When an In-on-Pd substitution (site 3 of 4) in Nb2PtPd9 [P4/mmm] (sublattice concentration 1/18) is calculated with r²SCAN, the density of states N(E) averaged over approximately EF ± 0.4 eV is 0.716 states/eV per atom.
We ran MS-B86bl on a neutral As interstitial in As10Te3 [R-3m] (52 atoms/cell) and found that its density of states N(E) averaged over approximately EF ± 0.4 eV is 0.269 states/eV per atom.
We ran BEEF-vdW on a Rh-on-vanadium substitution in D022 VAl3 (sublattice concentration 1/9) and found that its density of states N(E) averaged over approximately EF ± 0.4 eV is 0.308 states/eV per atom.
When a Zn-on-Al substitution (next to 6 Al and 8 Ru) in Ru3CuAl4 [Pmmm] (sublattice concentration 1/16) is calculated with r²SCAN, the density of states N(E) averaged over approximately EF ± 0.4 eV is 0.324 states/eV per atom.
We ran HSE12s on Y5Ru2Ga [Fmmm] and found that its density of states N(E) averaged over approximately EF ± 0.4 eV is 0.625 states/eV per atom.
When neutral O at an interstitial site in La3Zn2Sn2 [Immm] (35 atoms/cell) is calculated with r²SCAN, the density of states N(E) averaged over approximately EF ± 0.4 eV is 0.693 states/eV per atom.
We ran HSE06 on PtGaSi [P4/nmm] and found that its density of states N(E) averaged over approximately EF ± 0.4 eV is 0.276 states/eV per atom.
We ran r²SCAN on Al substituting for Sn in RhSn2 [Fm-3m] (1 in 16) and found that its density of states N(E) averaged over approximately EF ± 0.4 eV is 0.397 states/eV per atom.